According to r2SCAN, calcium manganese carbide (Ca₂Mn₂C₃) (space group C2/m) has a largest atomic moment of 1.01 μB, a magnetisation of 0.00 T, a size of the spin polarisation at Fermi level of 0.00 % and a lead of parallel spins over the best other order of -12 meV per magnetic atom.
At the r2SCAN level, the Fe-Rh-Al compound FeRhAl₂ (space group I4/mmm) shows a largest atomic moment of 2.15 μB, a magnetisation of 0.00 T and a size of the spin polarisation at Fermi level of 0.00 %.
At the r2SCAN level, marcasite cobalt disulfide shows a largest atomic moment of 1.06 μB, a magnetisation of 0.27 T, a size of the spin polarisation at Fermi level of 100 % and a lead of parallel spins over the best other order of 49 meV per magnetic atom. In the lab, CoS2 (Pa-3) shows a saturation moment per atom of 0.28 μB (bulk, printed per Co atom). In the lab, CoS2 (pyrite type, Pa-3) shows an ordered moment of 0.882 μB (single crystal, for Co, 20 K, unpolarised neutron diffraction).
According to r²SCAN+rVV10, tin niobium oxide (SnNbO₃) (space group Fd3̄m) has a largest atomic moment of 0.06 μB, a magnetisation of 0.02 T and a size of the spin polarisation at Fermi level of 54 %.
At the r2SCAN level, the Cr-Rh-Sn compound CrRhSn₂ (space group P3̄m1) shows a largest atomic moment of 3.61 μB, a magnetisation of 0.00 T, a size of the spin polarisation at Fermi level of 0.00 % and a lead of parallel spins over the best other order of -41 meV per magnetic atom.
At the r²SCAN+U level, Fe₂O₃ (iron(III) oxide) (space group P3̄1c) shows a largest atomic moment of 4.00 μB, a magnetisation of 1.09 T and a lead of parallel spins over the best other order of -161 meV per magnetic atom. Experimentally, Fe2O3 (α, corundum, R-3c) has an ordered moment of 5 μB (for Fe, approximate, neutron diffraction). Experimentally, Fe2O3 (γ (maghemite)) has a saturation magnetisation of 0.547 T.
At the r²SCAN+rVV10 level, nickel manganese sulfide (NiMnS₂) (space group R3̄m) shows a largest atomic moment of 4.17 μB, a magnetisation of 0.57 T and a lead of parallel spins over the best other order of -259 meV per magnetic atom.
According to r²SCAN+rVV10, CoAl2Se4 (space group Pna21) has a largest atomic moment of 2.38 μB, a magnetisation of 0.00 T and a lead of parallel spins over the best other order of -12 meV per magnetic atom.
At the r²SCAN+rVV10 level, the Mn-Ni-Bi compound MnNi₂Bi (space group Pmna) shows a largest atomic moment of 3.52 μB, a magnetisation of 0.39 T, a size of the spin polarisation at Fermi level of 17 % and a lead of parallel spins over the best other order of -90 meV per magnetic atom.
According to r2SCAN, CaZrO (space group P-3m1) (remark: the magnetic order is undecided) has a largest atomic moment of 0.04 μB, a magnetisation of 0.04 T and a size of the spin polarisation at Fermi level of 62 %.
At the r2SCAN level, the Fe-Ir compound FeIr (space group Pm3̄m) shows a largest atomic moment of 3.35 μB, a magnetisation of 0.00 T, a size of the spin polarisation at Fermi level of 0.00 % and a lead of parallel spins over the best other order of -138 meV per magnetic atom.
According to r²SCAN+U, rubidium copper cobalt oxide (RbCuCoO₂) (space group P2₁) has a largest atomic moment of 2.48 μB, a magnetisation of 0.00 T and a lead of parallel spins over the best other order of -51 meV per magnetic atom.
At the r2SCAN level, ZrFeSn2 (space group Pmmn) shows a largest atomic moment of 2.93 μB and a size of the spin polarisation at Fermi level of 25 %.
At the r²SCAN+U level, Fe2MoO6 (space group P-1) shows a largest atomic moment of 3.84 μB, a magnetisation of 0.00 T and a lead of parallel spins over the best other order of -89 meV per magnetic atom.
At the r2SCAN level, manganese gallium silicide (MnGa₂Si₃) (space group Cmcm) shows a largest atomic moment of 2.37 μB, a magnetisation of 0.00 T, a size of the spin polarisation at Fermi level of 0.00 % and a lead of parallel spins over the best other order of -128 meV per magnetic atom.
According to r2SCAN, Ni2Pt3 (space group P-3m1) has a largest atomic moment of 1.12 μB, a magnetisation of 0.00 T, a size of the spin polarisation at Fermi level of 0.00 % and a lead of parallel spins over the best other order of -16 meV per magnetic atom.